Calculated properties

formula	symmetry	case	theory	remark	formation energy from the elements [eV atom⁻¹]	experimental value
Hf2Sn2S5Se3	Pm	-	r²SCAN+D3(BJ)	-	-1.1	-
CoZn₃Br₈	-	2D slab	DFT (r2SCAN)	-	-1.0	-
monoclinic Pb₃BaS₂O₁₀	Cm	-	DFT (PBE)	-	-1.6	-
Mn2Fe2Co	Cm	-	DFT (PBEsol)	-	0.0	-
rhombohedral MoLiO₃	R3̄c	-	DFT (PBEsol)	-	-2.1	-
HfZrNb4C2N4	C2/m	-	WC	doubtful: it includes the strain energy of another functional's geometry	-1.4	-
monoclinic SnTaSe₄	P2/m	-	r²SCAN+rVV10	doubtful: it includes the strain energy of another functional's geometry	-0.6	-
Sc2Al3Ga	R-3m	-	DFT-LDA	doubtful: it includes the strain energy of another functional's geometry	-0.5	-
tetragonal Pb₂SSe	P4/mmm	-	DFT (r2SCAN)	-	-0.7	-
monoclinic PdPTe	Cm	-	MACE-MPA-0 (machine-learned potential)	doubtful: it relaxed to a cell whose proportions differ from the given one's by over 8%	-0.1	-
W2GeSi3	Aem2	-	DFT-LDA	-	-0.3	-
monoclinic Al₃Ga₃As₂P₄	Cm	-	SevenNet-l3i5 (machine-learned potential)	-	-0.5	-
orthorhombic W₃VZr₂Si₃	Amm2	-	DFT (PBE)	doubtful: it includes the strain energy of another functional's geometry	-0.4	-
Ta3Ga2	P4/mbm	-	PET-MAD-S 1.6 (machine-learned potential)	-	-0.3	-
monoclinic Ga₃In₃Se₅Te	Cm	-	r²SCAN+D3(BJ)	-	-0.6	-
monoclinic Sn₃Si₃Ge₂	Cm	-	PET-MAD-S 1.6 (machine-learned potential)	-	0.2	-
tetragonal AlInP₂	P4̄m2	-	PET-OMat-S+D3(BJ) (machine-learned potential)	-	-0.4	-
tetragonal SnTiZr₂Pb₄O₁₂	I4mm	-	MACE-MPA-0+D3(BJ) (machine-learned potential)	-	-2.3	-
orthorhombic In₃Au₃ZrHf	Fmm2	-	DFT (r2SCAN)	-	-0.4	-
tetragonal aurous chloride (AuCl)	I4₁/amd	-	DFT (PBE)	-	-0.2	formation enthalpy -34.7 kJ/mol, or -0.18 eV/atom (298.15 K)
orthorhombic SnV₃O₈	Immm	-	DFT (PBE)	-	-2.1	-
rhombohedral ZnMgSe₂	R3m	-	DFT (PBEsol)	-	-0.9	-
orthorhombic SnSiO₄	C222₁	-	MACE-MPA-0+D3(BJ) (machine-learned potential)	-	-2.2	-
hexagonal Sn₂Fe₆GeSi₃	P6̄m2	-	PET-OMat-S (machine-learned potential)	-	-0.2	-